{"compound": "monoclinic hafnium oxide", "system": "Rh-on-Hf substitution, spin-polarized, total moment 1 μB at charge state 0 and 0 μB at charge state -1", "method": "HSE06 + one-dimensional multiphonon theory", "remark": "the host also self-traps holes; from an extrapolated curve; other routes probably dominate; such values missed their lab check badly, and real capture can be far faster", "direct NMP hole capture cross section, 300 K, charge state -1 [cm²]": 1.1e-17, "direct NMP hole capture cross section, 150 K, charge state -1 [cm²]": 9.2e-18, "direct NMP hole capture cross section, 450 K, charge state -1 [cm²]": 2.1e-17, "hole capture coefficient Cp at 300 K by direct multiphonon capture, initial charge state -1 [cm³/s]": 7.4e-11, "apparent activation energy Eσ for hole capture at charge -1, from the cross-section near 300 K [eV]": 0.03}
{"compound": "hexagonal gallium nitride", "system": "interstitial W atom, spin magnetic moments of 2 and 1 μB in charge states +2 and +1, respectively, metastable in charge state +2", "method": "r2SCAN + one-dimensional multiphonon theory with HSE06 coupling", "remark": "the carrier changes its orbital on the way; such values missed their lab check badly, and real capture can be far faster", "electron capture cross section by direct multiphonon emission at 300 K for the defect in charge state +2 [cm²]": 6.7e-14}
{"compound": "4H-SiC", "space_group": "P63mc", "system": "Pt on Si's site, on the hexagonal site of Si, net spin 2 μB at charge 0 and 3 μB at charge -1", "method": "DD-r2SCAN + one-dimensional multiphonon theory with HSE06 coupling", "remark": "the spin is unsure; other routes probably dominate; such values missed their lab check badly, and real capture can be far faster", "electron capture cross section by direct multiphonon emission at 300 K for the defect in charge state 0 [cm²]": 1.3e-22}
{"compound": "diamond cubic silicon", "system": "C-vacancy complex, spin-polarized, total moment 1 μB at charge state +1 and 0 μB at charge state 0", "method": "r2SCAN + one-dimensional multiphonon theory with HSE06 coupling", "remark": "the spin is unsure; may be a broken-symmetry spin state; the carrier changes its orbital on the way; such values missed their lab check badly, and real capture can be far faster", "direct NMP hole capture cross section, 300 K, charge state 0 [cm²]": 9e-15}
{"compound": "IGZO", "space_group": "P2/m, #10", "system": "Zn antisite on the Ga site, ordered cations, spin moment of 1 μB in the 0 charge state and 0 μB in the -1 charge state", "method": "HSE06 + one-dimensional multiphonon theory", "remark": "other routes probably dominate; such values missed their lab check badly, and real capture can be far faster", "electron capture cross section by direct multiphonon emission at 300 K for the defect in charge state 0 [cm²]": 1.7e-20, "electron capture cross section by direct multiphonon emission at 150 K for the defect in charge state 0 [cm²]": 1.2e-21, "electron capture cross section by direct multiphonon emission at 450 K for the defect in charge state 0 [cm²]": 1.2e-19, "electron trapping coefficient at 300 K via direct multiphonon emission, trap charge state 0 prior to capture [cm³/s]": 4e-13, "activation energy of the electron capture cross-section near 300 K, charge state 0 [eV]": 0.12, "direct NMP hole capture cross section, 300 K, charge state -1 [cm²]": 2.5e-15}
{"compound": "beta-Si3N4", "space_group": "P63/m", "system": "Rh on Si's site, net spin 1 μB at charge -2 and 0 μB at charge -3, in a metastable form at charge -2", "method": "HSE06 + one-dimensional multiphonon theory", "remark": "one charge is never the lowest (negative U); the spin is unsure; a lower electronic state was found; the carrier changes its orbital on the way; one vibration describes it poorly; the repulsion is overstated; such values missed their lab check badly, and real capture can be far faster", "electron capture cross section by direct multiphonon emission at 300 K for the defect in charge state -2 [cm²]": 4.4e-18, "electron capture cross section by direct multiphonon emission at 150 K for the defect in charge state -2 [cm²]": 1.6e-19, "electron capture cross section by direct multiphonon emission at 450 K for the defect in charge state -2 [cm²]": 1.9e-17, "electron trapping coefficient at 300 K via direct multiphonon emission, trap charge state -2 prior to capture [cm³/s]": 6.1e-11, "activation energy of the electron capture cross-section near 300 K, charge state -2 [eV]": 0.10}
{"compound": "α-quartz silica", "space_group": "P3221, #154", "system": "F-on-O substitution, spin-polarized, total moment 0 μB at charge state +1 and 1 μB at charge state 0", "method": "HISS + one-dimensional multiphonon theory with HSE06 coupling", "remark": "one charge is never the lowest (negative U); one vibration describes it poorly; from an extrapolated curve; other routes probably dominate; near or past the s-wave limit, so it only shows fast capture; such values missed their lab check badly, and real capture can be far faster", "electron capture cross section by direct multiphonon emission at 300 K for the defect in charge state +1 [cm²]": 7.9e-17}